1. LaAgAl5 (P4/mmm): DFT (r2SCAN) ε1 at 633 nm 0.18, imaginary relative permittivity (2nk) at 633 nm 30
2. BaSrCa2Pt (P4/mmm): DFT (r2SCAN) ε1 at 633 nm -4.5, imaginary relative permittivity (2nk) at 633 nm 9.8
3. BaRhPdSb2 (P4/nmm): DFT (r2SCAN) ε1 at 633 nm -3.7, imaginary relative permittivity (2nk) at 633 nm 5.7
4. BaScGa (P4/nmm): DFT (r2SCAN) ε1 at 633 nm 1.9, imaginary relative permittivity (2nk) at 633 nm 18
5. Sc6Sb5Se (C2/m): DFT (r2SCAN) ε1 at 633 nm 9.0, imaginary relative permittivity (2nk) at 633 nm 14
6. ZrCd3 (Pm-3m): DFT (r2SCAN) ε1 at 633 nm 1.8, imaginary relative permittivity (2nk) at 633 nm 12
7. Mg3Pd12Al (P4/mmm): DFT (r2SCAN) ε1 at 633 nm -5.4, imaginary relative permittivity (2nk) at 633 nm 19
8. SrPt5Ga3 (Cmcm): DFT (r2SCAN) ε1 at 633 nm -4.0, imaginary relative permittivity (2nk) at 633 nm 19